Calculated properties

compound  case  functional  remark  ⁶⁷Zn NMR quadrupolar coupling parameter C_Q [MHz]
amorphous In-Zn oxide (In:Zn = 1:2)  Zn atom (bonded to 5 O at 1.98 to 2.39 Å), defect-free, quenched sample 7  LAK on r2SCAN geometries  such values missed their lab check; a learned potential made the glass  35.7
amorphous In-Ga-Zn oxide (In:Ga:Zn = 1:3:6)  Zn atom (bonded to 4 O; 3.41 Å from the defect) at an O vacancy with one H 2.4 Å away (charge -1; as H on metal; the missing O was bonded to 2 In, 1 Ga and 1 Zn; the metals nearest to the vacant site are In at 1.7 Å, Ga at 1.9 Å, Zn at 2.3 Å, In at 2.6 Å and Zn at 3.4 Å)  HSE06 on r2SCAN geometries  such values missed their lab check; a learned potential made the glass; it may ionize in a larger cell; metals trap two of the electrons, and in HSE06 such forms are almost never as stable as charge +1  11.9
a-In-Zn-O (cation ratio In:Zn = 1:3)  Zn atom (bonded to 4 O at 1.94 to 2.07 Å) (the higher in coupling of 2 such), defect-free, melt-quenched sample 5  LAK on r2SCAN geometries  such values missed their lab check; a learned potential made the glass  29.5
a-Ga-Zn-O (cation ratio Ga:Zn = 2:1)  Zn atom (bonded to 4 O at 1.88 to 2.14 Å), defect-free, melt-quenched sample 6  LAK on r2SCAN geometries  such values missed their lab check; a learned potential made the glass; the sign means little, as η is near 1  27.2
amorphous multicomponent oxide with In, Ga and Zn cations in a mole ratio of 1:1:2  Zn atom (bonded to 5 O at 2.02 to 2.31 Å), defect-free, melt-quenched sample 8  r2SCAN with semicore states  such values missed their lab check; a learned potential made the glass  23.5
amorphous multicomponent oxide with In, Ga and Zn cations in a mole ratio of 2:3:1  Zn atom (bonded to 4 O; to 5 O without the defect; 3.60 Å from the defect) at interstitial H (charge -1; as a hydroxyl; nearest metals Ga at 2.3 Å, Ga at 2.4 Å, In at 2.7 Å, In at 2.8 Å and In at 3.0 Å)  HSE06 on r2SCAN geometries  such values missed their lab check; a learned potential made the glass; metals trap two of the electrons, and in HSE06 such forms are almost never as stable as charge +1; includes a lasting rearrangement of the glass  18.8
a-In-Zn-O (cation ratio In:Zn = 2:1)  Zn atom (bonded to 4 O; 3.60 Å from the defect) at interstitial H (charge -1; as a hydroxyl; nearest metals Zn at 2.1 Å, Zn at 2.4 Å, In at 2.7 Å, In at 2.8 Å and In at 2.9 Å)  HSE06 on r2SCAN geometries  such values missed their lab check; a learned potential made the glass; it may ionize in a larger cell; metals trap two of the electrons, and in HSE06 such forms are almost never as stable as charge +1  -23.6
a-In-Zn-O (cation ratio In:Zn = 1:5)  Zn atom (bonded to 4 O; 3.92 Å from the defect) at an O vacancy (charge +2; the missing O was bonded to 1 In and 3 Zn; nearest metals Zn at 2.2 Å, In at 2.3 Å, Zn at 2.3 Å, Zn at 2.5 Å and Zn at 3.3 Å)  HSE06 on r2SCAN geometries  such values missed their lab check; a learned potential made the glass  -10.8